Calculated properties

tetragonal Ru₂CoPt₄Al (space group #123) by DFT (PBEsol) (remark: not the ground state) => formation energy from the elements -0.18 eV per atom
SrCaO4 (space group C2) by hybrid DFT (HSE06) => formation energy from the elements -1.99 eV per atom
PdRuF6 (space group P3) by SevenNet-0 (machine-learned potential) => formation energy from the elements -1.44 eV per atom
FrK2AgAu2Sb2 (space group C2/m) by r²SCAN+SOC (remark: doubtful: it includes the strain energy of another functional's geometry) => formation energy from the elements -0.52 eV per atom
trigonal In₆TeSe₂S₃ (space group #156) by PET-OMat-S+D3(BJ) (machine-learned potential) => formation energy from the elements -0.49 eV per atom
MnCdGe2As4 (space group I-4) by MACE-MPA-0 (machine-learned potential) => formation energy from the elements -0.03 eV per atom
tetragonal Cu₂HgPbS₄ (space group #121) by rSCAN (remark: doubtful: it includes the strain energy of another functional's geometry) => formation energy from the elements -0.30 eV per atom
rhombohedral CuInHf₂O₆ (space group #146) by hybrid DFT (HSE06) (remark: doubtful: it includes the strain energy of another functional's geometry) => formation energy from the elements -2.62 eV per atom
Y2N (space group P63mc) by DFT (PBEsol) => formation energy from the elements -1.20 eV per atom
trigonal Hg₃Be₅S₇Se (space group #156) by hybrid DFT (HSE06) => formation energy from the elements -0.64 eV per atom
triclinic Mg₃Y₂CuAu (space group #1) by DFT (PBEsol) => formation energy from the elements -0.33 eV per atom
tetragonal CoPtNiGa (space group #129) by DFT (PBEsol) => formation energy from the elements -0.26 eV per atom
tetragonal UAuC₂ (space group #129) by DFT (r2SCAN) (remark: doubtful) => formation energy from the elements 0.18 eV per atom
orthorhombic CuMgSe₂ (space group #36) by DFT (r2SCAN) => formation energy from the elements -0.67 eV per atom
monoclinic MoTa₂SnSe₈ (space group #10) by rev-vdW-DF2 => formation energy from the elements -0.62 eV per atom
C9H7As3 (space group P-1) by DFT-LDA (remark: doubtful: it includes the strain energy of another functional's geometry) => formation energy from the elements 0.41 eV per atom
monoclinic IrTaO₄ (space group #13) by hybrid DFT (HSE06) (remark: doubtful: it includes the strain energy of another functional's geometry) => formation energy from the elements -1.93 eV per atom
orthorhombic Ni₆Pd₂Sn₃Sb (space group #25) by DFT (r2SCAN) (remark: doubtful: it includes the strain energy of another functional's geometry) => formation energy from the elements -0.12 eV per atom
orthorhombic LaCrB₄ (space group #65) by PET-OMat-S (machine-learned potential) => formation energy from the elements -0.46 eV per atom
orthorhombic MgIrRuFeC (space group #47) by hybrid DFT (HSE06) (remark: not the ground state) => formation energy from the elements -0.16 eV per atom
trigonal Au₂In₂Sb (space group #164) by DFT (r2SCAN) => formation energy from the elements -0.14 eV per atom
cubic Cs₃InF₆ (space group #225) by DFT (PBEsol) => formation energy from the elements -2.72 eV per atom
orthorhombic Fe₅In (space group #65) by BEEF-vdW (remark: doubtful: it includes the strain energy of another functional's geometry) => formation energy from the elements 0.17 eV per atom
monoclinic Ca₂ZnIn₂ (space group #12) by SG4 => formation energy from the elements -0.38 eV per atom
rhombohedral FeIn₂SnO₆ (space group #146) by DFT (r2SCAN) => formation energy from the elements -1.68 eV per atom
monoclinic Ge₅Se₅S (space group #8) by PET-OMAD-S (machine-learned potential) => formation energy from the elements -0.25 eV per atom
trigonal Pt₃S₃Se₂Te (space group #156) by HSE06+D3(BJ) (remark: doubtful: it includes the strain energy of another functional's geometry) => formation energy from the elements 0.07 eV per atom
tetragonal LaScOS₂ (space group #129) by DFT (r2SCAN) => formation energy from the elements -2.78 eV per atom
ZrPd8 (space group I4/mmm) by r²SCAN+rVV10 => formation energy from the elements -0.45 eV per atom
orthorhombic CdSiAs₂ (cadmium silicon arsenide) (space group #40) by MACE-MPA-0 (machine-learned potential) => formation energy from the elements -0.05 eV per atom [measured: CdSiAs2 (I-42d): formation enthalpy -74.5 kJ/mol]
rhombohedral Li₃MoO₃Br₃ (space group #146) by DFT (PBEsol) => formation energy from the elements -1.65 eV per atom
orthorhombic MgZn₄S₃Se₂ (space group #44) by hybrid DFT (HSE06) => formation energy from the elements -1.03 eV per atom